Simulation summary

When an In atom (neighbours O at 2.08, 2.19, 2.21, 2.22 and 2.42 Å; nearest metal Zn at 2.95 Å; 2.14 Å from the defect) with the most spin in its sphere at an O vacancy (charge +1; the missing O was bonded to 1 In and 3 Zn; nearest metals Zn at 1.9 Å, Zn at 2.1 Å, In at 2.1 Å, Zn at 2.5 Å and Ga at 3.3 Å) in a-InGaZnO4 is calculated with HSE06 on r2SCAN geometries (remark: a learned potential made the glass; it may ionize in a larger cell; this form is never the stable one in HSE06), the spin-up minus spin-down s-electron count in the atomic PAW sphere is 0.089 electrons, the p contribution to the atom's net spin in its projector augmented-wave (PAW) sphere is 0.043 electrons and the net spin of d character in the atom's projector augmented-wave sphere is 0.007 electrons.